thermal atomic layer deposition of Mo on Mo(110) using Mo((CH3)3CN)2(N(CH3)2)2 followed by HCOOH, doses: 10 Pa for 2 s then 100 Pa for 10 s, with 5 s purges | a mean-field microkinetic model on RPBE//rev-vdW-DF2 (worse than guessing on published processes) (remark: this model missed its lab check; the model has no sink for the precursor's carbon, so any that stays limits growth; saturation is unsure, as dense layers rebuild the surface; no growth of Mo, with solid Mo2C favoured; that may be false, as this functional puts deposition too far uphill) | net Mo growth per cycle at 200 °C: 0.00 atoms/nm²